formula; system; method; remark; out-of-plane electronic polarizability per unit area divided by ε_0 (slope of potential step vs. field) [Å]
4-layer MoS2 slab with the stacking sequence AbA BcB AbA BcB; anions in capital letters, lowest plane first, electric field D/ε0 applied along the stacking axis, positive bottom to top, atoms not allowed to move; HSE06 on r2SCAN+rVV10 geometries; not checked against measurements; 20.30